1. In10SnS14 (Pm): G0W0 with the Bethe-Salpeter equation (from r2SCAN) G0W0-BSE energy of the first direct exciton 1.87 eV, theoretical excitonic binding energy entering the optical bandgap 0.18 eV
2. cubic perovskite barium tin oxide: G0W0 with the Wannier-Mott model (from r2SCAN) (remark: with the binding by the Wannier-Mott model) G0W0-BSE energy of the first direct exciton 3.30 eV